Relaxed structures from a DFT study of these cases:
- Ir in place of one Si atom in the top plane of the Si-terminated tetragonal WSi2(112) surface
- Ir in place of one Si atom 0.5 Å below the Si-terminated tetragonal WSi2(112) surface
- Ir in place of one Si atom 2.5 Å below the Si-terminated tetragonal WSi2(112) surface
- Ir in place of one Si atom 4.4 Å below the Si-terminated tetragonal WSi2(112) surface

They can include metastable forms, forms that only their symmetry keeps from distorting, and reference structures, such as a clean host or a free molecule. Many lattices were held, and may come from another functional. Learned potentials proposed many of the starting structures, and made any amorphous part.

A slab (1 Ir, 47 Si and 20 W atoms), relaxed in rev-vdW-DF2 with the first 20 atoms held:
68
Lattice="9.1245 0 0 -4.5622 9.0855 0 0 0 24" pbc="T T F"
Si 2.281 3.577 5.5
Si 6.843 3.577 5.5
Si -2.281 8.12 5.5
Si 2.281 8.12 5.5
Si 0 2.423 6.17
Si 4.562 2.423 6.17
Si 0 6.966 6.17
Si 4.562 6.966 6.17
W 2.281 1.302 6.821
W 6.843 1.302 6.821
W -2.281 5.844 6.821
W 2.281 5.844 6.821
Si 0 0.18 7.473
Si 4.562 0.18 7.473
Si 0 4.723 7.473
Si 4.562 4.723 7.473
Si 2.281 3.569 8.143
Si 6.843 3.569 8.143
Si -2.281 8.111 8.143
Si 2.281 8.111 8.143
W 0 2.443 8.818
W 4.561 2.439 8.82
W 0.001 6.978 8.818
W 4.562 6.979 8.819
Si 2.28 1.302 9.418
Si 6.843 1.3 9.412
Si -2.282 5.841 9.416
Si 2.279 5.839 9.415
Si 0.005 0.159 10.113
Si 4.566 0.153 10.104
Si -0.008 4.703 10.138
Si 4.563 4.694 10.114
W 2.279 3.573 10.777
W 6.844 3.566 10.775
W -2.282 8.11 10.763
W 2.291 8.107 10.762
Si 0.004 6.979 11.445
Si 4.556 2.444 11.458
Si -0.011 2.451 11.453
Si 4.562 6.98 11.454
Si 2.305 1.292 12.091
Si 6.84 1.282 12.083
Si -2.277 5.845 12.108
Si 2.267 5.835 12.094
W 4.558 0.149 12.717
W 0.013 0.17 12.739
W 0.005 4.716 12.781
W 4.572 4.71 12.756
Si 6.745 3.537 13.337
Si 2.297 8.078 13.341
Si 2.276 3.562 13.373
Si -2.279 8.102 13.374
Si 0.155 2.374 14.09
Si 0.025 7.035 14.176
Si 4.596 7.009 14.202
Si 4.614 2.461 14.276
W 6.809 1.168 14.617
W 2.324 1.259 14.66
W 2.328 5.814 14.653
W -2.284 5.872 14.662
Si 0.032 0.239 15.385
Si 4.591 0.168 15.356
Si 4.682 4.777 15.431
Ir -1.367 3.427 15.454
Si 0.172 5.116 15.645
Si 2.721 3.464 15.833
Si -2.195 8.037 15.924
Si 2.533 8.009 15.851

A slab (1 Ir, 47 Si and 20 W atoms), relaxed in rev-vdW-DF2 with the first 20 atoms held:
68
Lattice="9.1245 0 0 -4.5622 9.0855 0 0 0 24" pbc="T T F"
Si 2.281 3.577 5.5
Si 6.843 3.577 5.5
Si -2.281 8.12 5.5
Si 2.281 8.12 5.5
Si 0 2.423 6.17
Si 4.562 2.423 6.17
Si 0 6.966 6.17
Si 4.562 6.966 6.17
W 2.281 1.302 6.821
W 6.843 1.302 6.821
W -2.281 5.844 6.821
W 2.281 5.844 6.821
Si 0 0.18 7.473
Si 4.562 0.18 7.473
Si 0 4.723 7.473
Si 4.562 4.723 7.473
Si 2.281 3.569 8.143
Si 6.843 3.569 8.143
Si -2.281 8.111 8.143
Si 2.281 8.111 8.143
W 0.002 2.439 8.819
W 4.561 2.439 8.815
W -0.001 6.977 8.812
W 4.564 6.977 8.824
Si 2.279 1.301 9.417
Si 6.844 1.299 9.412
Si -2.283 5.84 9.417
Si 2.28 5.839 9.415
Si 0.004 0.154 10.119
Si 4.565 0.151 10.102
Si -0.001 4.696 10.119
Si 4.567 4.697 10.139
W 2.293 3.571 10.77
W 6.837 3.568 10.769
W -2.286 8.112 10.761
W 2.291 8.103 10.753
Si 4.564 2.446 11.444
Si -0.004 6.978 11.442
Si -0.01 2.447 11.459
Si 4.566 6.985 11.485
Si 2.277 1.296 12.096
Si 6.847 1.286 12.078
Si -2.28 5.839 12.091
Si 2.293 5.833 12.091
W 4.56 0.149 12.704
W -0.003 4.704 12.727
W -0.007 0.178 12.75
W 4.59 4.691 12.819
Si 2.239 3.562 13.344
Si 2.292 8.068 13.335
Si 6.876 3.548 13.405
Si -2.297 8.115 13.356
Si 4.6 2.372 14.103
Si 0.05 2.464 14.247
Si 0.015 7.023 14.167
Si 4.555 6.938 14.281
W 6.827 1.184 14.622
W 2.225 5.81 14.638
W -2.257 5.886 14.632
W 2.305 1.296 14.657
Si 0.026 0.171 15.346
Si 4.58 0.181 15.347
Si -0.002 4.957 15.481
Si 5.178 4.355 15.643
Si 2.852 3.559 15.728
Ir 7.403 3.369 15.831
Si 2.314 8.005 15.837
Si -2.195 8.06 15.862

A slab (1 Ir, 47 Si and 20 W atoms), relaxed in rev-vdW-DF2 with the first 20 atoms held:
68
Lattice="9.1245 0 0 -4.5622 9.0855 0 0 0 24" pbc="T T F"
Si 2.281 3.577 5.5
Si 6.843 3.577 5.5
Si -2.281 8.12 5.5
Si 2.281 8.12 5.5
Si 0 2.423 6.17
Si 4.562 2.423 6.17
Si 0 6.966 6.17
Si 4.562 6.966 6.17
W 2.281 1.302 6.821
W 6.843 1.302 6.821
W -2.281 5.844 6.821
W 2.281 5.844 6.821
Si 0 0.18 7.473
Si 4.562 0.18 7.473
Si 0 4.723 7.473
Si 4.562 4.723 7.473
Si 2.281 3.569 8.143
Si 6.843 3.569 8.143
Si -2.281 8.111 8.143
Si 2.281 8.111 8.143
W -0.004 2.436 8.817
W 4.565 2.44 8.816
W 0.002 6.979 8.806
W 4.559 6.981 8.815
Si 2.277 1.3 9.421
Si 6.844 1.302 9.421
Si -2.285 5.837 9.416
Si 2.284 5.839 9.414
Si 0.003 0.154 10.119
Si 4.562 0.165 10.104
Si -0.001 4.689 10.121
Si 4.567 4.693 10.115
W 2.269 3.564 10.752
W 6.855 3.566 10.784
W -2.285 8.108 10.757
W 2.285 8.117 10.772
Si -0.005 6.976 11.39
Si -0.008 2.432 11.475
Si 4.57 2.459 11.481
Si 4.567 6.98 11.468
Si 2.284 1.293 12.1
Si 6.838 1.299 12.104
Si -2.288 5.819 12.097
Si 2.294 5.834 12.094
W 4.553 0.147 12.697
W 0.011 4.715 12.746
W 4.553 4.703 12.718
W 0.008 0.145 12.764
Si 2.308 3.548 13.336
Si -2.284 8.083 13.371
Si 2.281 8.093 13.38
Si 6.832 3.563 13.51
Si 0.019 6.971 13.92
Si 4.548 6.971 14.245
Si -0.045 2.464 14.303
Si 4.589 2.509 14.3
W 6.832 1.209 14.612
W 2.294 1.27 14.642
W -2.295 5.851 14.638
W 2.293 5.803 14.661
Si 0 0.21 15.369
Si 4.558 0.288 15.374
Si -0.099 4.744 15.433
Si 4.618 4.75 15.389
Si 2.052 3.484 15.788
Si -2.218 8.05 15.905
Si 2.142 8.025 15.909
Ir -0.053 7.118 16.237

A slab (1 Ir, 47 Si and 20 W atoms), relaxed in rev-vdW-DF2 with the first 20 atoms held:
68
Lattice="9.1245 0 0 -4.5622 9.0855 0 0 0 24" pbc="T T F"
Si 2.281 3.577 5.5
Si 6.843 3.577 5.5
Si -2.281 8.12 5.5
Si 2.281 8.12 5.5
Si 0 2.423 6.17
Si 4.562 2.423 6.17
Si 0 6.966 6.17
Si 4.562 6.966 6.17
W 2.281 1.302 6.821
W 6.843 1.302 6.821
W -2.281 5.844 6.821
W 2.281 5.844 6.821
Si 0 0.18 7.473
Si 4.562 0.18 7.473
Si 0 4.723 7.473
Si 4.562 4.723 7.473
Si 2.281 3.569 8.143
Si 6.843 3.569 8.143
Si -2.281 8.111 8.143
Si 2.281 8.111 8.143
W -0.001 2.438 8.816
W 4.562 2.438 8.815
W 0 6.98 8.818
W 4.562 6.981 8.817
Si 2.281 1.299 9.415
Si 6.841 1.299 9.416
Si -2.283 5.842 9.42
Si 2.281 5.842 9.419
Si 0.002 0.155 10.108
Si 4.564 0.151 10.111
Si 0.001 4.695 10.118
Si 4.563 4.7 10.115
W 2.282 3.565 10.76
W 6.843 3.565 10.761
W -2.288 8.111 10.763
W 2.289 8.111 10.763
Si -0.002 2.435 11.468
Si 4.562 2.441 11.465
Si -0.001 6.979 11.472
Si 4.561 7 11.479
Si 2.283 1.288 12.081
Si 6.845 1.288 12.082
Si -2.284 5.833 12.107
Si 2.285 5.833 12.105
W 4.563 0.155 12.719
W 0 4.691 12.739
W 4.564 4.699 12.725
W 0.002 0.167 12.768
Si 2.267 3.529 13.345
Si 6.859 3.53 13.346
Si -2.244 8.089 13.359
Si 2.246 8.089 13.359
Si 4.562 2.452 14.233
Si 4.565 7.075 14.244
Si 0.003 2.393 14.304
Si 0.001 6.998 14.31
W 2.335 1.243 14.623
W 6.793 1.243 14.624
W -2.29 5.792 14.656
W 2.297 5.794 14.65
Si 0.002 4.711 15.343
Si 4.561 4.76 15.33
Si 4.564 0.161 15.363
Ir 0 0.264 15.653
Si 2.415 3.47 15.829
Si 6.682 3.467 15.832
Si -2.649 8 15.847
Si 2.651 7.999 15.846

A slab (1 Ir, 47 Si and 20 W atoms), relaxed in rev-vdW-DF2 with the first 20 atoms held:
68
Lattice="9.1245 0 0 -4.5622 9.0855 0 0 0 24" pbc="T T F"
Si 2.281 3.577 5.5
Si 6.843 3.577 5.5
Si -2.281 8.12 5.5
Si 2.281 8.12 5.5
Si 0 2.423 6.17
Si 4.562 2.423 6.17
Si 0 6.966 6.17
Si 4.562 6.966 6.17
W 2.281 1.302 6.821
W 6.843 1.302 6.821
W -2.281 5.844 6.821
W 2.281 5.844 6.821
Si 0 0.18 7.473
Si 4.562 0.18 7.473
Si 0 4.723 7.473
Si 4.562 4.723 7.473
Si 2.281 3.569 8.143
Si 6.843 3.569 8.143
Si -2.281 8.111 8.143
Si 2.281 8.111 8.143
W 0 2.441 8.817
W 4.562 2.44 8.814
W -0.002 6.977 8.817
W 4.564 6.977 8.819
Si 2.281 1.3 9.419
Si 6.843 1.302 9.427
Si -2.281 5.839 9.418
Si 2.28 5.844 9.416
Si 0.008 0.157 10.11
Si 4.559 0.158 10.109
Si 0 4.697 10.114
Si 4.569 4.693 10.116
W 2.28 3.583 10.775
W 6.845 3.562 10.781
W -2.282 8.102 10.761
W 2.282 8.116 10.767
Si -0.007 2.442 11.465
Si 4.578 2.439 11.466
Si 0.006 6.982 11.451
Si 4.56 6.977 11.45
Si 2.286 1.288 12.083
Si 6.845 1.301 12.138
Si -2.277 5.793 12.107
Si 2.281 5.852 12.093
W 0.014 0.134 12.729
W 4.553 0.135 12.725
W -0.012 4.709 12.744
W 4.577 4.703 12.748
Si 2.3 3.551 13.341
Si -2.276 8.088 13.335
Si 2.279 8.073 13.365
Ir 6.851 3.375 13.613
Si -0.004 2.423 14.169
Si 4.537 2.446 14.211
Si -0.005 7.014 14.242
Si 4.552 7.004 14.229
W -2.275 5.833 14.647
W 2.281 5.796 14.647
W 2.285 1.259 14.653
W 6.846 1.132 14.761
Si -0.012 0.175 15.371
Si 4.523 0.179 15.358
Si 4.461 4.747 15.371
Si -0.07 4.768 15.376
Si 1.879 3.46 15.825
Si -2.426 8.026 15.837
Si 2.153 7.944 15.894
Si 6.365 3.497 16.04

A slab (1 Ir, 47 Si and 20 W atoms), relaxed in rev-vdW-DF2 with the first 20 atoms held:
68
Lattice="9.1245 0 0 -4.5622 9.0855 0 0 0 24" pbc="T T F"
Si 2.281 3.577 5.5
Si 6.843 3.577 5.5
Si -2.281 8.12 5.5
Si 2.281 8.12 5.5
Si 0 2.423 6.17
Si 4.562 2.423 6.17
Si 0 6.966 6.17
Si 4.562 6.966 6.17
W 2.281 1.302 6.821
W 6.843 1.302 6.821
W -2.281 5.844 6.821
W 2.281 5.844 6.821
Si 0 0.18 7.473
Si 4.562 0.18 7.473
Si 0 4.723 7.473
Si 4.562 4.723 7.473
Si 2.281 3.569 8.143
Si 6.843 3.569 8.143
Si -2.281 8.111 8.143
Si 2.281 8.111 8.143
W 0.009 2.435 8.81
W 4.553 2.438 8.812
W 0.002 6.986 8.802
W 4.558 6.983 8.804
Si 2.281 1.298 9.419
Si 6.84 1.294 9.421
Si -2.283 5.834 9.415
Si 2.282 5.843 9.419
Si -0.005 0.157 10.111
Si 4.566 0.166 10.117
Si 0.001 4.7 10.102
Si 4.569 4.703 10.129
W 6.847 3.559 10.716
W 2.288 3.566 10.761
W -2.284 8.1 10.751
W 2.281 8.118 10.774
Si -0.012 6.977 11.438
Si 4.567 6.96 11.434
Si -0.046 2.468 11.458
Si 4.623 2.473 11.486
Si 2.274 1.296 12.063
Si -2.272 5.721 12.092
Si 2.283 5.823 12.1
Si 6.848 1.347 12.152
W -0.002 0.151 12.727
W 4.56 0.168 12.731
W 0.052 4.729 12.708
W 4.522 4.726 12.767
Si -2.28 8.073 13.311
Si 2.262 8.05 13.334
Si 2.314 3.536 13.362
Si 4.537 2.378 14.113
Si -0.088 2.453 14.056
Si 4.534 7 14.124
Si -0.028 6.999 14.152
W 2.256 1.247 14.617
W -2.271 5.833 14.581
W 6.915 1.089 14.722
W 2.209 5.738 14.711
Si 0.031 0.12 15.331
Si 4.491 0.199 15.347
Si -0.197 4.705 15.333
Ir 6.102 3.539 15.385
Si 4.424 5.07 15.585
Si 1.883 3.392 15.829
Si -2.357 8.002 15.829
Si 1.971 7.955 15.837
Si -1.073 2.646 16.538

A slab (1 Ir, 47 Si and 20 W atoms), relaxed in rev-vdW-DF2 with the first 20 atoms held:
68
Lattice="9.1245 0 0 -4.5622 9.0855 0 0 0 24" pbc="T T F"
Si 2.281 3.577 5.5
Si 6.843 3.577 5.5
Si -2.281 8.12 5.5
Si 2.281 8.12 5.5
Si 0 2.423 6.17
Si 4.562 2.423 6.17
Si 0 6.966 6.17
Si 4.562 6.966 6.17
W 2.281 1.302 6.821
W 6.843 1.302 6.821
W -2.281 5.844 6.821
W 2.281 5.844 6.821
Si 0 0.18 7.473
Si 4.562 0.18 7.473
Si 0 4.723 7.473
Si 4.562 4.723 7.473
Si 2.281 3.569 8.143
Si 6.843 3.569 8.143
Si -2.281 8.111 8.143
Si 2.281 8.111 8.143
W 0 2.448 8.819
W 4.559 2.432 8.837
W 0 6.984 8.811
W 4.561 6.976 8.813
Si 2.285 1.297 9.423
Si 6.836 1.297 9.421
Si -2.281 5.841 9.414
Si 2.282 5.841 9.415
Si 0.001 0.155 10.113
Si 4.561 0.18 10.147
Si 0.001 4.71 10.102
Si 4.562 4.666 10.13
W 2.273 3.568 10.758
W 6.853 3.571 10.75
W -2.296 8.091 10.757
W 2.29 8.091 10.758
Si 0 6.955 11.448
Si 0 2.424 11.466
Si 4.561 6.987 11.461
Ir 4.572 2.32 11.641
Si 2.288 1.279 12.107
Si 6.84 1.274 12.098
Si -2.286 5.829 12.1
Si 2.278 5.828 12.102
W 0 0.136 12.748
W -0.004 4.681 12.709
W 4.558 4.745 12.724
W 4.557 0.049 12.792
Si 2.277 3.53 13.341
Si 6.849 3.532 13.335
Si -2.295 8.067 13.361
Si 2.296 8.068 13.355
Si -0.012 2.446 14.254
Si 4.543 2.43 14.304
Si -0.014 6.953 14.26
Si 4.547 7.007 14.285
W 2.265 1.237 14.676
W 6.86 1.238 14.664
W -2.298 5.774 14.665
W 2.296 5.775 14.668
Si 4.525 4.706 15.345
Si -0.031 0.178 15.387
Si 4.528 0.159 15.404
Si -0.049 4.705 15.351
Si 6.596 3.44 15.865
Si 2.057 3.46 15.875
Si -2.497 7.97 15.873
Si 2.111 7.983 15.859
